First-principles data

PBEsol predicts that RbCa4P2As in No. 123 has a calculated smallest direct gap of 0.690 eV.
HSE12 gives In3AlSbAs3 in Amm2 a calculated band gap of 0.89 eV.